Calculations on PdNiAuIn₂(112̄0) (P3m1) (4.3 Å thick film) with r2SCAN+rVV10 (remark: doubtful) yield a density of states within about 0.2 eV of the Fermi energy of 0.581 states/eV per atom.
Calculations on LiGaSi2O6 (C2/c) with MVS yield a theoretical band-gap energy of 5.9 eV.
With DFT-r2SCAN, we obtain for the neutral Co_Ag defect (next to 6 Ag, 3 Co and 3 Cu) in Co₂Ag₂Cu (R3m) (35 atoms per supercell) a mean radial displacement of the defect's first coordination shell (positive outward) of -0.031 Å and a displacement d_max of the most displaced host atom of 0.061 Å.
Calculations on Hf₃Si (Pm3̄n) with DFT-r2SCAN yield a density of states within about 0.4 eV of the Fermi energy of 1.010 states/eV per atom.
Calculations on a neutral Pb interstitial in PbCo2F6 (P-31m) (27-atom cell) with DFT-HSE06 yield a M_tot per cell of 18 Bohr magnetons and a largest single-site spin moment (m_max) of 2.768 Bohr magnetons.
Calculations on a thin film exposing the (101̄0) face of Mg₃Y₃Ir₂Au (~13 Å thick, indexed on the ordered crystal's axes) with TASK yield a workfunction of 2.5 eV.
With DFT-HSE06, we obtain for the As_Se defect in stannite copper zinc germanium selenide (on 1 of 16 sublattice sites) a theoretical widest DOS gap near the Fermi level EF of 0.490 eV and a theoretical energy gap between occupied and unoccupied states of 0.000 eV. Measurements on undoped Cu2ZnGeSe4 (tetragonal) find a band gap of 1.63 eV.
Calculations on As substituting for O (5-fold site) in Cs3ReO4 (Imm2) (6.25% As) with HSEsol (remark: doubtful: differences from other cells or methods may come from unequal k-meshes, smearings or other settings) yield a largest single-site spin moment (m_max) of 0.378 Bohr magnetons.